DFT results

## palladium silicide (P-62m, hexagonal), Ru dopant on a Pd site, most stable of the symmetry-inequivalent sites
r2SCAN results
remark: not checked against measurements
solution energy (against bulk Ru and bulk Pd): 0.78 eV

## Pt atom dissolved interstitially in amorphous W64B20N16, largest-void insertion with ionic relaxation, mean of the per-site values
RPBE on r²SCAN geometries results
remark: not checked against measurements; a learned potential made the glass
solution energy (against bulk Pt): 0.32 eV

## CuAl2 (I4/mcm), La on Al's site
PBEsol on r²SCAN geometries results
remark: not checked against measurements
solution energy (against bulk La and bulk Al): 0.13 eV

## TiAlN2 (I41/amd, tetragonal), Re dopant on a Ti site, alloy with an ordered atomic arrangement
PBEsol on r²SCAN geometries results
remark: not checked against measurements
solution energy (against bulk Re and bulk Ti): 3.98 eV